DFT results

transition-state theory on optB88-vdW//r2SCAN+rVV10 (no better than guessing on published processes) predicts that the initial uptake of triethylaluminium with no inhibitor on bare Ru(0001) vs. a-SiO₂ (4.1 OH/nm²) (precursor at 10 Pa) (remark: r2SCAN+rVV10 missed its lab check on sticking probabilities; first steps on ideal surfaces, not a film's selectivity; one patch of a glass that a learned potential made; the slab has a lower form; this approach missed its lab check on selectivity; uptake on Ru(0001) may be too high) has a log10 of the uptake rate on Ru(0001) over that on SiO2 (150 °C) of 0.0, a log10 of the uptake rate on Ru(0001) over that on SiO2 (250 °C) of 0.0 and a log10 of the uptake rate on Ru(0001) over that on SiO2 (350 °C) of 0.0.